Computed values

Calculations on 1T-VSe2 (space group P-3m1, trigonal) with BEEF-vdW (remark: doubtful: it relaxed to a cell whose proportions differ from the given one's by over 8%) yield a density of states within about 0.4 eV of the Fermi level of 0.664 states/eV per atom, a spin polarisation near the Fermi level of 29.54 % and a largest spin moment on one atom of 0.896 μB.

Calculations on the (010) Cd5S2Se2Te surface (space group Cm, monoclinic) (4.3 Å slab) with HISS yield a calculated band gap of 3.23 eV.

With DFT-HSE06, we obtain for the (001) surface of Cd4HgO5 (space group I4/m) (9.4 Å film) an ionization energy of 5.45 eV.

Calculations on the (001) MgAu6Zn5 surface (space group Immm, orthorhombic) (19.7 Å slab) with BEEF-vdW yield a work function of 4.99 eV.